{"compound": "cubic CoBe₄B", "space_group": "F4̄3m", "method": "DFT (PBE)", "total magnetic moment per atom [μ_B/atom]": 0.00}
{"compound": "trigonal AgTi₂VSe₆", "space_group": "P3̄1m", "method": "r2SCAN+rVV10", "total magnetic moment per atom [μ_B/atom]": 0.00}
{"compound": "monoclinic K₂BaOsO₆", "space_group": "Pc", "method": "DFT (PBE)", "total magnetic moment per atom [μ_B/atom]": 0.00}
{"compound": "cadmium germanium phosphide chalcopyrite", "method": "r2SCANh", "total magnetic moment per atom [μ_B/atom]": 0.00}
{"compound": "Rb5Sc3Mo2S10", "space_group": "C2/m", "method": "r2SCAN+rVV10", "total magnetic moment per atom [μ_B/atom]": 0.00}
{"compound": "tetragonal LaCoSi₃", "space_group": "I4mm", "method": "r2SCAN meta-GGA", "total magnetic moment per atom [μ_B/atom]": 0.00}
{"compound": "monoclinic Pb₃FeAs₈O₂₄", "space_group": "P2/m", "method": "r2SCAN+U", "remark": "the magnetic order is undecided", "total magnetic moment per atom [μ_B/atom]": 0.11}
{"compound": "orthorhombic Hf₃Ta₂O₁₁", "space_group": "Pnna", "method": "HSE06 hybrid DFT", "total magnetic moment per atom [μ_B/atom]": 0.00}
{"compound": "monoclinic molybdenum disulfide", "space_group": "C2/m", "method": "r2SCAN+rVV10", "total magnetic moment per atom [μ_B/atom]": 0.00}
{"compound": "hexagonal Re₅Ni", "space_group": "P6̄2m", "method": "r2SCAN meta-GGA", "total magnetic moment per atom [μ_B/atom]": 0.00}
{"compound": "monoclinic Li₂CoFe₃O₆", "space_group": "C2", "method": "r2SCAN+U", "total magnetic moment per atom [μ_B/atom]": 0.58}
{"compound": "tetragonal Fe₄IrPtSi₂", "space_group": "P4̄m2", "method": "r2SCAN meta-GGA", "total magnetic moment per atom [μ_B/atom]": 1.37}
{"compound": "InGaSe3", "space_group": "R3m", "method": "r2SCAN+rVV10", "total magnetic moment per atom [μ_B/atom]": 0.00}
{"compound": "CdAl2Se4", "space_group": "Fd-3m", "method": "r2SCAN meta-GGA", "total magnetic moment per atom [μ_B/atom]": 0.00}
{"compound": "trigonal BaHg₂Sb₂", "space_group": "P3̄m1", "method": "r2SCAN meta-GGA", "total magnetic moment per atom [μ_B/atom]": 0.00}
{"compound": "ScCo3Si2", "space_group": "P6/mmm", "method": "DFT (PBE)", "total magnetic moment per atom [μ_B/atom]": 0.00}
{"compound": "tetragonal Na₂InAlTe₄", "space_group": "I4̄", "method": "r2SCAN meta-GGA", "total magnetic moment per atom [μ_B/atom]": 0.00}
{"compound": "cubic Ne₂LuInF₆", "space_group": "Fm3̄m", "method": "r2SCAN meta-GGA", "total magnetic moment per atom [μ_B/atom]": 0.00}
{"compound": "orthorhombic CaCuO₂", "space_group": "Cmcm", "method": "r2SCAN meta-GGA", "total magnetic moment per atom [μ_B/atom]": 0.00}
{"compound": "KRh(PO4)2", "space_group": "C2/m", "method": "r2SCAN meta-GGA", "total magnetic moment per atom [μ_B/atom]": 0.00}
{"compound": "orthorhombic NaMnCrO₄", "space_group": "Pnma", "method": "r2SCAN+U", "total magnetic moment per atom [μ_B/atom]": 0.86}
{"compound": "orthorhombic Li(NH₃)Br", "space_group": "Pmn2₁", "method": "r2SCAN+rVV10", "total magnetic moment per atom [μ_B/atom]": 0.00}
{"compound": "CsPdRuF6", "space_group": "Imma", "method": "r2SCAN meta-GGA", "total magnetic moment per atom [μ_B/atom]": 0.33}
{"compound": "SrZnAsH", "space_group": "P3m1", "method": "r2SCAN meta-GGA", "total magnetic moment per atom [μ_B/atom]": 0.00}